{"compound": "tetragonal CeMnSi", "space_group": "P4/nmm", "method": "r²SCAN", "net magnetization [μ_B/atom]": 0.00}
{"compound": "SrBi5O9", "space_group": "P1", "method": "r²SCAN+rVV10", "electronic density of states N(EF) with SO coupling [per eV per atom]": 0.04}